| compound | space group | case | theory | remark | ¹³C hyperfine tensor eigenvalue with the smallest absolute value [MHz] | principal ¹³C hyperfine coupling constant of intermediate magnitude [MHz] | ¹³C hyperfine tensor eigenvalue with the largest absolute value [MHz] | part of the ¹³C hyperfine constant a_iso due to core-electron spin polarization [MHz] |
|---|---|---|---|---|---|---|---|---|
| 4H-SiC | P63mc, #186 | Ir_Si, 4H polytype, charge -1, spin 1, on the hexagonal site of Si, about Cs symmetry, nucleus: C with 3 Si at 1.84 Å and 1 Ir at 2.08 Å, 2.08 Å from the atom with the most spin | HSE06 | the ground state is unsure | 6.65 | 9.11 | 23.1 | -5.97 |